First-principles data

1. β-trisilicon tetranitride (P63/m, No. 176), O_i–v_Si complex, charge -3, spin 1/2, about Cs symmetry, nucleus: Si with 4 N at 1.62 to 1.79 Å, 4.82 Å from the atom with the most spin: DFT-HSE06 (remark: the isotropic part lacks core polarization) principal ²⁹Si hyperfine value (smallest in size) -1.94 MHz, principal ²⁹Si hyperfine value (middle in size) -2.23 MHz, principal ²⁹Si hyperfine value (largest in size) -2.93 MHz
2. elemental silicon, F_i–Sn_Si complex, charge 0, spin 1/2, about Cs symmetry, nucleus: Si with 4 Si at 2.33 to 2.37 Å, 3.22 Å from the atom with the most spin, mean of 2 alike: DFT-HSE06 (remark: this charge is never the stable one; probably depends on the cell's size; the isotropic part lacks core polarization) principal ²⁹Si hyperfine value (smallest in size) -28.2 MHz, principal ²⁹Si hyperfine value (middle in size) -29.7 MHz, principal ²⁹Si hyperfine value (largest in size) -29.9 MHz
3. zinc-blende SiGe (F-43m), interstitial Ge, an ordered alloy, charge +1, spin 1/2, about Cs symmetry, nucleus: Si with 4 Ge at 2.40 to 2.41 Å, 4.58 Å from the atom with the most spin, mean of 2 alike: DFT-HSE06 (remark: this charge is never the stable one; the isotropic part lacks core polarization) principal ²⁹Si hyperfine value (smallest in size) -56.8 MHz, principal ²⁹Si hyperfine value (middle in size) -57.0 MHz, principal ²⁹Si hyperfine value (largest in size) -64.3 MHz
4. 4H-carborundum, v_C–B_C complex, 4H polytype, charge 0, spin 1/2, on the quasi-cubic site of C and the quasi-cubic site of C, about C1 symmetry, nucleus: Si with 2 C at 1.87 Å and 1 B at 1.92 Å, 3.23 Å from the atom with the most spin: DFT-HSE06 (remark: the isotropic part lacks core polarization) principal ²⁹Si hyperfine value (smallest in size) -76.8 MHz, principal ²⁹Si hyperfine value (middle in size) -79.1 MHz, principal ²⁹Si hyperfine value (largest in size) -109 MHz